DFT results

Compound, Symmetry, Case, Method, Remark, Result
SrRu2O6, P-31m, "F substituting for O, 1 in 18", PBEsol+DMFT, -, largest lasting moment of a d shell in the paramagnet 2.154 μB; largest instantaneous moment of a d shell 2.527 μB
Fe4Pt3Ni7, P4/mmm, -, PBEsol+DMFT, -, largest lasting moment of a d shell in the paramagnet 2.413 μB; largest instantaneous moment of a d shell 2.700 μB
PtNi5, P4/mmm, "(110) surface, 3.6 Å film", PBEsol+DMFT, -, largest lasting moment of a d shell in the paramagnet 0.675 μB; largest instantaneous moment of a d shell 1.054 μB; mass enhancement of the quasiparticles 4.140
majindeite (Mg2Mo3O8), -, -, PBEsol+DMFT, doubtful: a label or description may not fit the structure that was computed, largest lasting moment of a d shell in the paramagnet 0.038 μB; largest instantaneous moment of a d shell 1.578 μB
Cs2P2MnSe6, P21/c, -, PBEsol+DMFT, -, largest lasting moment of a d shell in the paramagnet 4.814 μB; largest instantaneous moment of a d shell 4.833 μB
ferroelectric LiTaO3, R3c, "Co substituting for Ta, 1 in 8", PBEsol+DMFT, -, largest lasting moment of a d shell in the paramagnet 1.871 μB; largest instantaneous moment of a d shell 2.270 μB
Heusler ScPd2Ga, -, -, PBEsol+DMFT, -, largest lasting moment of a d shell in the paramagnet 0.000 μB; largest instantaneous moment of a d shell 0.749 μB
MoW2O8, Amm2, -, PBEsol+DMFT, -, largest lasting moment of a d shell in the paramagnet 0.163 μB; largest instantaneous moment of a d shell 1.593 μB
FeCoPt2Ni3, P2/m, -, PBEsol+DMFT, -, largest lasting moment of a d shell in the paramagnet 2.601 μB; largest instantaneous moment of a d shell 2.816 μB
MoVSe2Te2, P3m1, -, PBEsol+DMFT, -, largest lasting moment of a d shell in the paramagnet 0.704 μB; largest instantaneous moment of a d shell 1.956 μB
KSrNb2O6, Cmmm, "S at the O position (site 2 of 2), 1 in 18", PBEsol+DMFT, -, largest lasting moment of a d shell in the paramagnet 0.145 μB; largest instantaneous moment of a d shell 1.484 μB
FeAsO4, C2, "Sn at the Fe position, 1 in 4", PBEsol+DMFT, -, largest lasting moment of a d shell in the paramagnet 4.724 μB; largest instantaneous moment of a d shell 4.750 μB
Co3Ni(111) slab, Pm-3m, 8.0 Å film, PBEsol+DMFT, -, largest lasting moment of a d shell in the paramagnet 1.092 μB; largest instantaneous moment of a d shell 1.705 μB; mass enhancement of the quasiparticles 2.716
MnVP2O8F2, P-1, -, PBEsol+DMFT, -, largest lasting moment of a d shell in the paramagnet 3.915 μB; largest instantaneous moment of a d shell 4.000 μB
TiMnCoGa, F-43m, "neutral Co-on-Ti antisite, 32-atom cell", PBEsol+DMFT, -, largest lasting moment of a d shell in the paramagnet 2.410 μB; largest instantaneous moment of a d shell 2.917 μB
Mn6Co5Pt, Immm, "(001) surface, 6.1 Å film", PBEsol+DMFT, -, largest lasting moment of a d shell in the paramagnet 3.774 μB; largest instantaneous moment of a d shell 3.884 μB
CaNi2In2, I4/mmm, -, PBEsol+DMFT, -, largest lasting moment of a d shell in the paramagnet 0.085 μB; largest instantaneous moment of a d shell 0.966 μB; mass enhancement of the quasiparticles 1.314
D03-ordered Fe3Al, -, -, PBEsol+DMFT, -, largest lasting moment of a d shell in the paramagnet 2.298 μB; largest instantaneous moment of a d shell 2.598 μB
FeCo3, Pm-3m, -, PBEsol+DMFT, -, largest lasting moment of a d shell in the paramagnet 1.768 μB; largest instantaneous moment of a d shell 2.358 μB
Ru2IrSi3, P4/mmm, -, PBEsol+DMFT, -, largest lasting moment of a d shell in the paramagnet 0.102 μB; largest instantaneous moment of a d shell 1.408 μB; mass enhancement of the quasiparticles 1.041
VRhSb, F-43m, -, PBEsol+DMFT, -, largest lasting moment of a d shell in the paramagnet 1.216 μB; largest instantaneous moment of a d shell 2.228 μB
perovskite MnTiO3(001) slab, -, 10.2 Å film, PBEsol+DMFT, not the ground state, largest lasting moment of a d shell in the paramagnet 4.844 μB; largest instantaneous moment of a d shell 4.860 μB
Pd7Au, Fm-3m, -, PBEsol+DMFT, -, largest lasting moment of a d shell in the paramagnet 0.134 μB; largest instantaneous moment of a d shell 0.731 μB
Zr2CoNi(100) slab, P21/m, 9.8 Å film, PBEsol+DMFT, -, largest lasting moment of a d shell in the paramagnet 0.111 μB; largest instantaneous moment of a d shell 1.432 μB; mass enhancement of the quasiparticles 1.097
TiNi4Cu, F-43m, -, PBEsol+DMFT, -, largest lasting moment of a d shell in the paramagnet 0.094 μB; largest instantaneous moment of a d shell 1.627 μB
Mn3Fe2Ge3, P63/mcm, "Os at the Fe position, 1 in 8", PBEsol+DMFT, -, largest lasting moment of a d shell in the paramagnet 3.157 μB; largest instantaneous moment of a d shell 3.396 μB
Mn2TiCrTe6, R3, -, PBEsol+DMFT, -, largest lasting moment of a d shell in the paramagnet 3.430 μB; largest instantaneous moment of a d shell 3.606 μB
Co4Ni(110) slab, I4/m, 3.9 Å film, PBEsol+DMFT, -, largest lasting moment of a d shell in the paramagnet 1.538 μB; largest instantaneous moment of a d shell 1.856 μB; mass enhancement of the quasiparticles 3.809
BaPd2InGe, P4/nmm, "(100) surface, 6.7 Å film", PBEsol+DMFT, -, largest lasting moment of a d shell in the paramagnet 0.017 μB; largest instantaneous moment of a d shell 0.700 μB; mass enhancement of the quasiparticles 1.007
CrPd5Te, P4/mmm, "I substituting for Te, 1 in 4", PBEsol+DMFT, not the ground state, largest lasting moment of a d shell in the paramagnet 4.532 μB; largest instantaneous moment of a d shell 4.591 μB
Ti4CrCN4, R3m, "neutral C vacancy, 40-atom cell", PBEsol+DMFT, -, largest lasting moment of a d shell in the paramagnet 2.421 μB; largest instantaneous moment of a d shell 2.766 μB
WMoSTe3, P21/m, -, PBEsol+DMFT, -, largest lasting moment of a d shell in the paramagnet 0.000 μB; largest instantaneous moment of a d shell 1.769 μB